Calculated properties

| Formula | Space group | Method | Magnitude of C_Q(Zn) [MHz] | Highest nuclear quadrupole resonance frequency of zinc [MHz] | EFG V_zz (Sn) [×10²¹ V/m²] | EFG asymmetry parameter η at the Sn site |
|---|---|---|---|---|---|---|
| Ca-Pd-Zn-Sn compound CaPd4ZnSn2 | No. 166 | DFT (r2SCAN) | 7.56 | 2.27 | 9.94 | 0.00 |